DFT results

Task: estimate the r²SCAN result for tetragonal Ba5Ho8Zn4O21 (I4/m).
Answer: highest phonon frequency 613 cm-1, highest longitudinal phonon frequency at gamma 606 cm-1, mean phonon frequency 272 cm-1, Debye temperature of the mean phonon frequency 522 K, widest phonon gap 0 cm-1 and zero point energy 50.6 meV/atom

Task: estimate the r²SCAN result for rhombohedral AuRhS2 (R-3m).
Answer: highest phonon frequency 440 cm-1, mean phonon frequency 239 cm-1, Debye temperature of the mean phonon frequency 458 K, widest phonon gap 42 cm-1, zero point energy 44.4 meV/atom and isochoric specific heat at 298 K 0.239 J/(g K)

Task: estimate the r²SCAN+rVV10 result for orthorhombic BiSbS3 (Pnma).
Answer: highest phonon frequency 314 cm-1, highest longitudinal phonon frequency at gamma 314 cm-1, mean phonon frequency 157 cm-1, Debye temperature of the mean phonon frequency 302 K, widest phonon gap 0 cm-1 and zero point energy 29.2 meV/atom

Task: estimate the r²SCAN result for monoclinic AgZn2GaSe4 (Pm) (remark: may be too low, without LO-TO splitting).
Answer: highest phonon frequency 289 cm-1

Task: estimate the r²SCAN result for TiPdGe (P-62m).
Answer: highest phonon frequency 284 cm-1, mean phonon frequency 174 cm-1, Debye temperature of the mean phonon frequency 333 K, widest phonon gap 0 cm-1, zero point energy 32.3 meV/atom and isochoric specific heat at 298 K 0.309 J/(g K)

Q: What does r²SCAN give for monoclinic Mn2TiSe4 (Cm) (remark: may be too low, without LO-TO splitting)?
A: The highest phonon frequency is 289 cm-1.

Task: estimate the r²SCAN result for orthorhombic La2OS2 (Pnma).
Answer: highest phonon frequency 475 cm-1, highest longitudinal phonon frequency at gamma 475 cm-1, mean phonon frequency 200 cm-1, Debye temperature of the mean phonon frequency 384 K, widest phonon gap 0 cm-1 and zero point energy 37.3 meV/atom

Q: What does r²SCAN give for kalsilite KAlSiO4 (P31c)?
A: The highest phonon frequency is 1130 cm-1, the highest longitudinal phonon frequency at gamma is 1130 cm-1, the mean phonon frequency is 457 cm-1, the Debye temperature of the mean phonon frequency is 877 K, the widest phonon gap is 210 cm-1 and the zero point energy is 85.0 meV/atom.